With HSE06 ΔSCF on r²SCAN geometries, we obtain for the beryllium-oxygen pair (Be$_\text{Al}$–O$_\text{As}$) in AlAs (aluminum arsenide) (charge 0, atom: Be with 3 As at 2.21 Å, part of the defect) (remark: such values missed their lab check, which had only other elements; one k-point can split like atoms by about 0.3 eV) a core-level Be 1s binding-energy shift (relative to Be on Al's site at charge -1) of 0.82 eV.

With r²SCAN ΔSCF, we obtain for Be on Si's site next to interstitial O in 4H-SiC in P63mc (4H polytype, charge -2, on the Si site with 4 C at 1.89 to 1.90 Å, atom: Be with 1 O at 1.53 Å and 3 C at 1.86 to 1.87 Å, part of the defect) (remark: such values missed their lab check, which had only other elements) a core-level Be 1s binding-energy shift (relative to Be on Si's site at charge -2) of -0.04 eV.

With HSE06 ΔSCF on r²SCAN geometries, we obtain for the beryllium-vacancy pair (Be$_\text{B}$–V$_\text{N}$) in cubic BN (charge +2, atom: Be with 3 N at 1.57 to 1.58 Å, part of the defect) (remark: such values missed their lab check, which had only other elements) a core-level Be 1s binding-energy shift (relative to Be on B's site at charge -1) of 3.05 eV.